At the HSE level, MgMoN₂ (space group R3m, no. 160) shows a computed smallest direct gap of 2.50 eV and a bandgap calculated with spin–orbit coupling (SOC) of 1.35 eV.
According to r²SCAN, BaZnOS (space group Cmcm) has a net magnetic moment μ of 0.00 μB/atom.
According to r²SCAN, Pd₂RhTe₃ (space group Pnma, no. 62) has a formation energy of -0.35 eV atom⁻¹.
At the HSE level, lithium aluminum oxide (space group P4₁2₁2, no. 92) shows a computed smallest direct gap of 6.55 eV.
According to r²SCAN, YScOSe₂ (space group Pnma, no. 62) has a formation energy of -2.71 eV atom⁻¹.
According to r2SCAN+rVV10, Cu₅In₁₇Se₂₈ (space group P1, no. 1) has a mass per unit volume of 5.68 g/cm^3, an energy relative to competing phases of 27 meV per atom and a cohesive energy Ec of 3.42 eV atom⁻¹.
At the r2SCAN+rVV10 level, Ta₃₂Se₅S₈ (space group C2/m, no. 12) shows an atomic volume of 17.6 Å³/atom.
At the HSE level, CuMg₃₀InV₁₆O₇₂ (space group P3, no. 143) shows a bandgap calculated with spin–orbit coupling (SOC) of 1.84 eV.
According to r²SCAN, Ag₄Ru₄O₁₃ (space group R3̄m, no. 166) (remark: the magnetic order is undecided) has a net magnetic moment μ of 0.19 μB/atom.
According to r²SCAN, a H interstitial in Mn₂CoSn₃ (space group Cmmm, no. 65) has a binding energy for single-H insertion of 0.07 eV, a ΔV_rel(H_i) of 0.3 Å^3, a net cell magnetic moment change ΔM for one added H atom of -0.02 Bohr magnetons and a net magnetic moment reduction caused by one added H atom of 0.02 Bohr magnetons.
At the r²SCAN level, the (0001) surface of ZrTiSn2O6 (space group R3) shows a surface formation energy of 0.03 J/m².
At the r²SCAN level, Mg₄ZnO₅ (space group Cmcm, no. 63) shows an atomic volume of 11.0 Å³/atom.
At the r²SCAN level, Zn₄B₆O₁₂Se (space group I4̄3m, no. 217) shows a mass per unit volume of 4.39 g/cm^3, an energy relative to competing phases of -20 meV per atom and a cohesive energy Ec of 5.71 eV atom⁻¹.
At the r²SCAN level, LuTi2B6 (space group R-3m) shows a net magnetic moment μ of 0.00 μB/atom.
At the RPBE level, the (111) surface of PrOs2B2 (space group Fddd) shows a RPBE molecular adsorption energy of N₂ of -1.05 eV.
According to a learned potential, on a structure that the potential relaxed and DFT didn't, WTcSi₄ (space group Cmmm, no. 65) has a volume after relaxation with a machine-learning interatomic potential instead of DFT of 13.12 Å³/atom, a formation energy from a machine-learning potential on its own relaxed structure without DFT relaxation of -0.333 eV atom⁻¹ and a MLIP energy above competing phases (MLIP-relaxed structure, no DFT relaxation) of 71 meV per atom.